{"formula": "Ru3Ga", "sg": "P63/mmc", "case": "(0001) surface, 8.6 Å film", "xc": "LDA", "N(E) within ~0.2 eV of EF [states/eV per atom]": 1.367}
{"formula": "Al3PSbAs", "sg": "Cm", "xc": "PBE", "calculated band gap Eg [eV]": 0.72}
{"formula": "ordered TiSi0.75Ge0.25", "sg": "Pmmm", "case": "niobium dopant on a titanium site (NbTi) (site 1 of 2), 25% Nb-doped", "xc": "PBE", "N(E) within ~0.4 eV of EF [states/eV per atom]": 0.597}
{"formula": "BiIn", "sg": "F-43m", "case": "(110) face, 12.1 Å thick film", "xc": "PBE", "remark": "doubtful", "N(E) within ~0.2 eV of EF [states/eV per atom]": 0.055}
{"formula": "CSi9", "sg": "R3m", "case": "(11-20) face, 5.5 Å thick film", "xc": "r²SCAN", "N(E) within ~0.2 eV of EF [states/eV per atom]": 0.296}
{"formula": "PdAu", "sg": "P4/nmm", "case": "(110) surface, 6.1 Å film", "xc": "SevenNet-l3i5 (machine-learned potential)", "specific surface energy [J/m2]": 1.16}
{"formula": "HfSnGeSiO8", "sg": "Pmmm", "xc": "MACE-MPA-0 (machine-learned potential)", "θD from the mean sound velocity [K]": 593.9}
{"formula": "BiO2ScSe", "sg": "Cmcm", "xc": "MACE-MPA-0 (machine-learned potential)", "highest Gamma-point phonon wavenumber of the calculated cell [cm⁻¹]": 582.3}